Simulation summary

## 10 µm, 7×10¹⁵ cm⁻³ doped 3C-GaN drift region
Golden-rule ionisation rates on PBE orbitals with energies corrected to HSE06 results
Eth for impact ionization by holes: 4.15 eV

## 7 um, 1E16/cm3 doped 3C-AlGaN2 drift region
Golden-rule ionisation rates on PBE orbitals with energies corrected to HSE06 results
Eth for impact ionization by holes: 5.27 eV

## 10 um, 1E16/cm3 doped 3C-SiC drift region
Golden-rule ionisation rates on PBE orbitals with energies corrected to HSE06 results
Eth for impact ionization by holes: 3.60 eV